Simulation summary

[DFT-PBEsol] ScGa2AlSb4 in C2/m: bulk modulus = 62 GPa
[DFT-PBEsol] Ra2MgSeO6 in Fm-3m: bulk modulus = 121 GPa
[SevenNet-0 (machine-learned potential)] CdCu2SnTe3Se in Cm: bulk modulus = 45 GPa
[PET-MAD-S 1.6 (machine-learned potential)] La2YCd3 in P-3m1: bulk modulus = 52 GPa